| crystal | space group | functional | remark | result | experiment |
|---|---|---|---|---|---|
| DyTaO4 | P2/c | r2SCAN meta-GGA | - | energy of formation -3.6 eV per atom | - |
| LiBa2ScO4 | P4/mmm | r2SCAN meta-GGA | - | volume 17 Å³ per atom | - |
| Ag3SnP7 | P2_1/m | derived from a search for surface states (r2SCAN) | - | share of the crystal's semilocal gap that the face keeps 78 % | - |
| MoSeS | P-3m1 | r2SCAN+D4 | - | energy of formation -0.9 eV per atom | - |
| Mg3P2 | P-3m1 | r2SCAN+rVV10 | - | theoretical band gap 1.6 eV | Mg3P2 (Ia-3): band gap = 1.6 eV (approximate value) |
| Bi4InTe7 | P-3m1 | r2SCAN+rVV10 | - | bulk modulus 32 GPa | - |
| VPt8 (301) | I4/mmm | the study of adsorption in BEEF-vdW (on RPBE's structures) | - | spread of the adsorption energy of H over BEEF-vdW's ensemble 0.07 eV; spread of the adsorption energy of S over BEEF-vdW's ensemble 0.17 eV; spread of the adsorption energy of H less that of S over BEEF-vdW's ensemble 0.15 eV | - |
| Sc5O2 | R-3m | r2SCAN meta-GGA | the magnetic order is undecided | largest atomic moment 0.40 μB; magnetisation 0.17 T; size of the spin polarisation at Fermi level 17 %; lead of parallel spins over the best other order 0.0 meV per magnetic atom | - |
| Sr4MnPdO8 | Cmmm | r2SCAN meta-GGA | - | volume 13 Å³ per atom | - |
| BiOS | I4/mmm | r2SCAN+D4 | - | density 7.62 g/cm³; energy above competing phases 84 meV/atom | - |
| HfVO4 | P2/c | HSE06 hybrid DFT | the magnetic order is undecided | largest atomic moment 0.77 μB; magnetisation 0.00 T; lead of parallel spins over the best other order -1 meV per magnetic atom | - |
| Sn3Si | P-4m2 | r2SCAN+rVV10 | - | energy of formation 0.1 eV per atom | - |